{"formula": "B3 magnesium selenide", "case": "Si-on-Mg substitution (SiMg), 3.7% Si substitution", "xc": "HSE", "calculated max. energy gap near E_F [eV]": 1.651, "calculated highest occupied to lowest unoccupied eigenvalue gap [eV]": 1.651, "expt.": "undoped MgSe (zinc blende, F-43m): band gap 4.05 eV (300 K)"}
{"formula": "Th3P4-type trizirconium tetranitride", "case": "Pt-on-Zr substitution (PtZr), 1 of 12 replaced", "xc": "DD-RSH-CAM", "calculated max. energy gap near E_F [eV]": 1.268, "calculated highest occupied to lowest unoccupied eigenvalue gap [eV]": 1.268, "expt.": "undoped Zr3N4 (cubic (c-Zr3N4), I-43d): band gap 1.6 eV"}
{"formula": "gallium(III) fluoride (GaF3)", "sg": "Cmcm", "case": "neutral vacant F site (VF) (site 2 of 4), 24-atom supercell", "xc": "DD-r2SCANH", "calculated max. energy gap near E_F [eV]": 6.477, "calculated highest occupied to lowest unoccupied eigenvalue gap [eV]": 3.921, "net spin magnetic moment per cell [μB]": 1, "largest local magnetic moment (spin contribution) [μB]": 0.169, "expt.": "undoped GaF3 (R-3c): band gap 9.8 eV"}
{"formula": "RbBeI3", "sg": "C2/m", "case": "neutral Xe interstitial, 30-atom cell", "xc": "DD-RSH-CAM", "calculated max. energy gap near E_F [eV]": 6.056, "calculated highest occupied to lowest unoccupied eigenvalue gap [eV]": 6.056}